DFT results

## VCu₂ (P6/mmm, no. 191), (101̄0) surface plane, film thickness 14.3 Å
r2SCAN+rVV10 results
work function φ: 5.17 eV

## K3CdH5 (I4/mcm)
PBEsol results
electron band mass: 0.57 m₀

## NbIr₇ (Fm3̄m, no. 225), neutral point defect v_Nb, 32-atom supercell, Nb-rich conditions
r2SCAN results
remark: doubtful
formation energy: 2.90 eV

## L21 MnFe₂Si, point defect Pb_Si, site fraction 1/8
r2SCAN results
remark: doubtful: the run may have ended in a false, metastable or unconverged electronic or spin state
average DOS within approximately ±0.4 eV of the Fermi level: 0.927 states/eV per atom
spin polarisation near the Fermi level: -28.58 %
net spin magnetisation per cell: 49.38 Bohr magnetons
largest on-site spin moment: 2.727 Bohr magnetons

## HfZrS₂Se₂ (C2/m, no. 12), free-standing 2D crystal, 3-layer
rVV10 results
CBM depth below vacuum: 5.32 eV

## HgZn₅S₄Se₂ (P1, no. 1), neutral point defect v_S (site 4 of 4), 24-atom cell, μi = μi(pure element)
PBEsol results
formation energy: 2.01 eV

## Mg₂CdZn₂Te₅ (I4̄m2, no. 119)
HSE06 results
computed direct gap Eg,dir: 2.239 eV

## Ti₂Nb₃N₅ (C2/m, no. 12), (001) surface plane, film thickness 14.5 Å
PBEsol results
work function φ: 3.31 eV

## In3PSb2 (P-3m1), neutral P-on-Sb antisite, 24-atom cell
MS-PBEl results
average DOS within approximately ±0.4 eV of the Fermi level: 0.450 states/eV per atom

## Mg₂CdZn₂O₅ (C2, no. 5), neutral point defect v_Zn, calculated in a cell of 30 atoms
r2SCAN results
computed largest spacing between adjacent energy levels near the Fermi level: 1.837 eV
computed occupied-unoccupied gap: 0.000 eV

## LiScPb₂O₆ (R3, no. 146), neutral point defect v_Li, calculated in a cell of 40 atoms
optB88-vdW results
net spin magnetisation per cell: 1 Bohr magnetons
largest on-site spin moment: 0.188 Bohr magnetons

## Y₃Sb₂S (P3̄m1, no. 164), (112̄0) surface plane, film thickness 12.5 Å
r2SCAN results
mean nearest-neighbour (NN) spacing: 2.881 Å
slab thickness between the outermost nuclei: 11.17 Å
minimum nearest-neighbour distance: 2.713 Å

## LaAu₁₀Ag₂ (P1̄, no. 2), point defect Ni_Au (site 5 of 6), site fraction 1/20
vdW-DF2 results
average DOS within approximately ±0.4 eV of the Fermi level: 0.363 states/eV per atom

## Y₂S₃ (diyttrium trisulfide) (Pnma, no. 62), (010) surface plane, film thickness 7.7 Å
TASK results
CBM depth below vacuum: 3.05 eV

## Ta₅Nb₂N₇ (P6̄m2, no. 187), vanadium atom occupying a niobium lattice site, 12.5% V doping
r2SCAN results
unit-cell parameter a: 2.936 Å
c-axis lattice parameter: 20.12 Å
average bond length at the dopant site (6 nearest neighbors): 2.196 Å
volume change per atom: -0.660 %

## vanadium aluminium carbide MAX phase, point defect Hf_V, site fraction 1/16
PET-OMat-S (machine-learned potential) results
substitution energy E_sub: 0.22 eV